Task: estimate the PBEsol ΔSCF on r2SCAN+rVV10 geometries result for an F atom (bonded to Mo, and to Hf of the surface; accepting an H bond from O; F-Mo 2.12 Å, F-surface Hf 2.16 Å; one of 2 alike) of intact adsorbed MoF6 on hydroxylated m-HfO<sub>2</sub>(-111) termination (per nm²: 2.3 terminal OH, 2.3 μ-OH, 2.3 H<sub>2</sub>O) (at a coverage of 0.76/nm²) (remark: its lab check passed, but had no case like this; a bond of the surface opens).
Answer: F 1s binding energy (referenced to the vacuum level of the adsorbate-free surface, calibrated to one measured line) 689.55 eV